crystal  case  theory  remark  result
lanthanum and phosphorus co-doped tetragonal-phase Hf0.5Zr0.5O2 (P42/nmc), at 6.25% and 6.25% of cation sites, respectively  stress-free, one quasi-random Hf14Zr14La2P2O64 cell  r²SCAN+rVV10  the tetragonal cell is distorted, and is tetragonal only on average; the cell is held, and may deform if free  effective polar phonon frequency 203 cm^-1
interfacial Mn at coincident Cu(111)/w-AlN(000-1) (N-terminated)  most stable interstitial site, one solute atom per 0.72 nm², matched at 13:9 surface cells, rotated by 13.9°, AlN strained by -2.2% and -2.2%  r2SCAN  not checked against measurements; an idealized interface, with no sites tried inside the AlN  solute segregation energy, referenced to a substitutional site in bulk Cu (negative values favour segregation) -0.68 eV